PBEsol+DMFT predicts that the (001) surface of Pd4Te (space group P-421c) (5.7 Å film) has a maximum PM-phase persistent d-shell moment of 0.052 μB, an instantaneous d-shell moment (maximum over sites) of 0.676 μB and a quasiparticle mass enhancement 1/Z of 1.094.

BLYP predicts that Na at the Cu position (NaCu) in delafossite LaCuO2 (space group R-3m, rhombohedral) (sublattice concentration 1/8) (remark: doubtful: it includes the strain energy of another functional's geometry) has a substitution energy E_sub of -1.14 eV.

r2SCAN gives a neutral vacancy on the C sublattice (VC) (site 2 of 3) in ZrTi5C6 (space group P-3m1, trigonal) (supercell size: 48 atoms) a mean radial shift ⟨Δr⟩ of the defect's first neighbours (negative if inward) of 0.090 Å and a largest atomic shift in the host crystal of 0.094 Å.

BEEF-vdW predicts that the (11-20) surface of BeZn2SeTe2 (space group P3m1) (10.2 Å film) has a valence band maximum below the vacuum level of 5.61 eV.

HSE06 gives CuBiMo2O8 (space group P1, triclinic) a calculated largest energy gap near the Fermi level of 2.180 eV and a calculated highest occupied to lowest unoccupied eigenvalue gap of 2.180 eV.

rev-vdW-DF2 gives W at the Pd position (WPd) in CsCl-type PdAl (sublattice concentration 1/16) an average DOS within approximately ±0.4 eV of the Fermi level of 0.352 states/eV per atom.

rev-vdW-DF2 gives Pt at the Be position (PtBe) in BeO (space group P42/mnm, tetragonal) (12.5% Pt doping) a cell spin magnetic moment of 1.997 μB and a highest spin moment of any atom of 1.133 μB.

HISS+SOC gives a slab cut parallel to the (101) plane of HfPt2 (approximately 13 Å in thickness, {301}-oriented with respect to the parent tetragonal axes) an average DOS within approximately ±0.2 eV of the Fermi level of 0.319 states/eV per atom.

HSE06+D3 gives a 2D form of HfSn3S4Se4 (space group Cm, monoclinic) (2 monolayers) a valence band maximum below the vacuum level of 6.81 eV.

optPBE-vdW predicts that the (11-20) KLuO2 surface (space group P63/mmc, hexagonal) (film 5.0 angstroms in thickness) (remark: doubtful: it includes the strain energy of another functional's geometry) has a surface energy σ of 1.34 J/m2.

WC predicts that the (101) bct Sn surface (space group I4/mmm, tetragonal) (film 10.3 angstroms in thickness) has a workfunction of 4.22 eV. Experiment gives Sn (I41/amd) a work function of 4.5 eV.

vdW-DF-C09 predicts that Sr3CoRh2Ir3Ge6 (space group F222, orthorhombic) (remark: doubtful: it includes the strain energy of another functional's geometry) has an E_form of -0.66 eV/atom.